BaCu2Bi4 in Cmmm, orthorhombic, +1.6% (010) biaxial strain by r²SCAN+D3(BJ) => a-axis lattice constant 4.692 angstrom, unit-cell parameter b 17.94 angstrom, c-axis lattice parameter 4.723 angstrom, mass density 9.191 g/cc, ⟨dNN⟩ 2.863 angstrom, smallest first-neighbour distance of copper 2.560 angstrom
Na2LiSbS4 in I-4, on the lattice of Na2LiSbSe4 by TASK (remark: doubtful) => conduction-band effective mass 1.23 m_e
LaOs2In2B in P4/mmm, tetragonal by LDA => calculated VBM–CBM gap 0.00 eV
ScGeTaO6 in P4_2nm, tetragonal by mBJ => conduction-band effective mass 1.72 m_e
FeSi-type chromium monosilicide by vdW-DF (remark: doubtful: the average over energy may be far from the value at the Fermi level itself, and can even change the other way) => near-Fermi-level density of states (DOS, window half-width ≈ 0.2 eV) 1.043 states/eV per atom
Pb7S2Se2Te3 in R-3m, rhombohedral by MACE-MPA-0 (machine-learned potential) => average volume per atom 31.5 Å³/atom
SrNi3O4 in Pm-3n, cubic by CHGNet 0.3.0 (machine-learned potential) => average volume per atom 12.0 Å³/atom
NiSbO2 in C222_1, orthorhombic, (001)-layered antiferromagnetic order by PBEsol => near-Fermi-level density of states (DOS, window half-width ≈ 0.4 eV) 0.358 states/eV per atom, largest local magnetic moment (spin contribution) 0.815 Bohr magnetons, E − E(FM start) 33.52 meV per Ni atom
Pb2CdS3 in I4/mmm, +0.5% biaxial strain in the (110) plane by AM05 => calculated VBM–CBM gap 0.20 eV
Nb7Sn in I4/mmm, tetragonal by PBEsol => average volume per atom 18.0 Å³/atom
Au5SbS4 in P-1, triclinic by r²SCAN => average volume per atom 22.2 Å³/atom
Ti2Mo2N3 in I4/mmm, tetragonal by PET-OMat-S (machine-learned potential) => incompressibility 271 GPa
NaLiCrO4 in I-4 by PBEsol => conduction-band effective mass 5.71 m_e
BaCu2InSe3S in Cm, monoclinic, under uniaxial strain of -4.5% in the [010] direction by TASK => near-Fermi-level density of states (DOS, window half-width ≈ 0.2 eV) 0.424 states/eV per atom
LuNdO2 in R-3m by PBEsol => E_f -3.02 eV per atom
ZrGeSiN4 in Imma, orthorhombic by WC => calculated VBM–CBM gap 0.22 eV
MoRu2RhAl2 in P4mm, tetragonal by PBEsol => calculated VBM–CBM gap 0.00 eV
La4Pt2Pd2As3P in C2, monoclinic, -2% (001) biaxial strain by PBEsol => avg. in-plane stress (+ = tension) -5.932 GPa
ordered Mo0.5W0.5N2 in P-6m2, hexagonal, +3% (11-20) biaxial strain by CHGNet 0.3.0 (machine-learned potential) => average volume per atom 9.8 Å³/atom
BiNbO4 in Cmc21 by WC (remark: doubtful) => conduction-band effective mass 0.91 m_e
ordered Si0.5Ge0.4Sn0.1 in Imm2, orthorhombic, pressurized to 2 GPa by HSE06 => maximum first-shell Ge–neighbour separation r_max 2.559 angstrom, ΔV/V -2.329 %
Mg2Mn2S3Te in Cm, monoclinic, 120-degree spiral spin configuration by HSE06 => largest local magnetic moment (spin contribution) 4.452 Bohr magnetons, E − E(FM start) -87.25 meV per Mn atom
Y4Co2Sn5 in C2/m, monoclinic, +0.5% (010) biaxial strain by HSE06 => near-Fermi-level density of states (DOS, window half-width ≈ 0.4 eV) 0.432 states/eV per atom, E_strained − E_unstrained 0.568 meV atom⁻¹, avg. in-plane stress (+ = tension) 0.737 GPa
PbSi7C3Ge5 in R3m, rhombohedral by SCAN+rVV10 => near-Fermi-level density of states (DOS, window half-width ≈ 0.4 eV) 0.091 states/eV per atom